a (001) superlattice of rutile TiO2 and HfO2, 5 and 1 cation planes in turn, stress-free, space group C2/m, the ideal rutile cell's axes a ≤ b / DFT (LDA) (remark: the same calculation in r2SCAN+rVV10 missed its lab check; the rutile cell can't hold a distortion that may lower it; undoped rutile TiO2 comes out much too soft) / soft-mode frequency along a 35 cm-1 / soft-mode frequency along b 35 cm-1 / soft-mode frequency along c 63 cm-1 / soft-mode share of the ionic permittivity along a 0.66 / soft-mode share of the ionic permittivity along b 0.66 / soft-mode share of the ionic permittivity along c 0.72
NdLuO₃ in its perovskite form, stress-free, space group Pnma, pseudocubic axes a ≤ b ≤ c / DFT (PBEsol) (remark: the same calculation in r2SCAN+rVV10 missed its lab check) / soft-mode frequency along a 135 cm-1 / soft-mode frequency along b 135 cm-1 / soft-mode frequency along c 88 cm-1 / soft-mode share of the ionic permittivity along a 0.17 / soft-mode share of the ionic permittivity along b 0.17 / soft-mode share of the ionic permittivity along c 0.38
perovskite (SrTiO₃)_4 containing 1 Sr-site La and 1 Ti-site Al, lowest arrangement found, (001) film at -1% biaxial strain, space group P2, pseudocubic axes a ≤ b / DFT (LDA) (remark: the same calculation in r2SCAN+rVV10 missed its lab check; for one orientation of the dopants; r2SCAN+rVV10 missed a lab check of how strain shifts anatase's soft mode; omits the quantum motion that keeps real SrTiO3 non-polar) / soft-mode frequency along a 98 cm-1 / soft-mode frequency along b 58 cm-1 / soft-mode frequency along c 168 cm-1 / soft-mode share of the ionic permittivity along a 0.13 / soft-mode share of the ionic permittivity along b 0.15 / soft-mode share of the ionic permittivity along c 0.60
r-TiO₂ (rutile phase), (111) film clamped to the lattice of MoO2, space group C2/c, the ideal rutile cell's axes a ≤ b / DFT (LDA) (remark: the same calculation in r2SCAN+rVV10 missed its lab check; r2SCAN+rVV10 missed a lab check of how strain shifts anatase's soft mode; undoped rutile TiO2 comes out much too soft) / soft-mode frequency along a 128 cm-1 / soft-mode frequency along b 128 cm-1 / soft-mode frequency along c 86 cm-1 / soft-mode share of the ionic permittivity along a 0.18 / soft-mode share of the ionic permittivity along b 0.18 / soft-mode share of the ionic permittivity along c 0.18
TiO₂ in the rutile structure with Ti partially replaced by Al and P (1 and 1, respectively, in 16 formula units), lowest arrangement found, stress-free, space group P1, the ideal rutile cell's axes a ≤ b / DFT (LDA) (remark: the same calculation in r2SCAN+rVV10 missed its lab check; the rutile cell can't hold a distortion that may lower it; the cell is polar, so this may be a frozen ferroelectric's response; undoped rutile TiO2 comes out much too soft) / soft-mode frequency along a 79 cm-1 / soft-mode frequency along b 91 cm-1 / soft-mode frequency along c 79 cm-1 / soft-mode share of the ionic permittivity along a 0.23 / soft-mode share of the ionic permittivity along b 0.16 / soft-mode share of the ionic permittivity along c 0.23
TiO₂ crystallized in the anatase phase, (101) film at +0.5% biaxial strain, space group C2/m, the ideal anatase cell's axes / r²SCAN+rVV10 (remark: this method missed its lab check; r2SCAN+rVV10 missed a lab check of how strain shifts anatase's soft mode) / soft-mode frequency along a 246 cm-1 / soft-mode frequency along b 227 cm-1 / soft-mode frequency along c 337 cm-1 / soft-mode share of the ionic permittivity along a 0.81 / soft-mode share of the ionic permittivity along b 0.85 / soft-mode share of the ionic permittivity along c 1
perovskite (SrTiO₃)_4 containing 1 substitutional Hf at Ti positions, (001) film clamped to the lattice of SrRuO3, space group P4, pseudocubic axes a ≤ b / r²SCAN+rVV10 (remark: this method missed its lab check; functionals give different space groups; for one orientation of the dopants; the cell is polar, so this may be a frozen ferroelectric's response; r2SCAN+rVV10 missed a lab check of how strain shifts anatase's soft mode; omits the quantum motion that keeps real SrTiO3 non-polar) / soft-mode frequency along a 41 cm-1 / soft-mode frequency along b 41 cm-1 / soft-mode frequency along c 168 cm-1 / soft-mode share of the ionic permittivity along a 0.27 / soft-mode share of the ionic permittivity along b 0.27 / soft-mode share of the ionic permittivity along c 0.29
perovskite superlattice with SrTiO₃ and CaZrO₃ layered parallel to the (110) plane, 1 and 1 cation planes in turn, stress-free, space group Ccc2, pseudocubic axes a ≤ b / DFT (LDA) (remark: the same calculation in r2SCAN+rVV10 missed its lab check; the cell is polar, so this may be a frozen ferroelectric's response; omits the quantum motion that keeps real SrTiO3 non-polar) / soft-mode frequency along a 83 cm-1 / soft-mode frequency along b 83 cm-1 / soft-mode frequency along c 124 cm-1 / soft-mode share of the ionic permittivity along a 0.14 / soft-mode share of the ionic permittivity along b 0.14 / soft-mode share of the ionic permittivity along c 0.10
CaTiO₃ (perovskite, 8 f.u.) with 1 Al-for-Ti and 1 Nb-for-Ti substitutions, lowest arrangement found, stress-free, space group P-1, pseudocubic axes a ≤ b ≤ c / r²SCAN+rVV10 (remark: this method missed its lab check) / soft-mode frequency along a 71 cm-1 / soft-mode frequency along b 71 cm-1 / soft-mode frequency along c 71 cm-1 / soft-mode share of the ionic permittivity along a 0.35 / soft-mode share of the ionic permittivity along b 0.27 / soft-mode share of the ionic permittivity along c 0.52
(N, F) co-doped anatase TiO₂ (1 N_O + 1 F_O in 16 f.u.), lowest arrangement found, stress-free, space group Pmm2, the ideal anatase cell's axes a ≤ b / DFT (PBEsol) (remark: the same calculation in r2SCAN+rVV10 missed its lab check) / soft-mode frequency along a 237 cm-1 / soft-mode frequency along b 166 cm-1 / soft-mode frequency along c 321 cm-1 / soft-mode share of the ionic permittivity along a 0.62 / soft-mode share of the ionic permittivity along b 0.12 / soft-mode share of the ionic permittivity along c 0.63
perovskite superlattice with SrTiO₃ and CaZrO₃ layered parallel to the (111) plane, 3 and 1 cation planes in turn, stress-free, space group R3, pseudocubic axes a ≤ b ≤ c / DFT (PBEsol) (remark: the same calculation in r2SCAN+rVV10 missed its lab check; the cell is polar, so this may be a frozen ferroelectric's response; omits the quantum motion that keeps real SrTiO3 non-polar) / soft-mode frequency along a 171 cm-1 / soft-mode frequency along b 170 cm-1 / soft-mode frequency along c 170 cm-1 / soft-mode share of the ionic permittivity along a 0.20 / soft-mode share of the ionic permittivity along b 0.14 / soft-mode share of the ionic permittivity along c 0.16
Sr₅Ti₄O₁₃ (Ruddlesden-Popper), (001) film clamped to the lattice of SrVO3, space group Ccce, the ideal Ruddlesden-Popper cell's axes a ≤ b / DFT (LDA) (remark: the same calculation in r2SCAN+rVV10 missed its lab check; r2SCAN+rVV10 missed a lab check of how strain shifts anatase's soft mode) / soft-mode frequency along a 137 cm-1 / soft-mode frequency along b 137 cm-1 / soft-mode frequency along c 196 cm-1 / soft-mode share of the ionic permittivity along a 0.17 / soft-mode share of the ionic permittivity along b 0.17 / soft-mode share of the ionic permittivity along c 0.76